Simulation summary

CaPbSn2O6 (Amm2), at 8 GPa
functional: PBE
computed E_gap: 1.8 eV

TiS (P63/mmc), +0.75% biaxial strain in the (0001) plane
functional: r2SCAN
computed E_gap: 0.0 eV